crystal  system  method  remark  ¹³C isotropic hyperfine parameter a_iso [MHz]  dipolar ¹³C hyperfine coupling constant T (A∥ = a_iso + 2T) [MHz]
4H-silicon carbide  (Mg_Si–Fᵢ) defect complex, 4H polytype, charge 0, spin 1/2, on the quasi-cubic site of Si, about Cs symmetry, nucleus: C with 4 Si at 1.86 to 1.89 Å, 2.92 Å from the atom with the most spin, mean of 2 alike  r2SCAN on HSE06 geometries  in a test radical the isotropic part was over 25% off the all-electron value  6.55  2.54
cubic diamond (carbon)  point defect Cr_C, charge -1, spin 1/2, about D2d symmetry, nucleus: C with 4 C at 1.54 to 1.56 Å, 2.95 Å from the atom with the most spin, mean of 8 alike  r2SCAN on HSE06 geometries  in a test radical the isotropic part was over 25% off the all-electron value  -2.52  0.79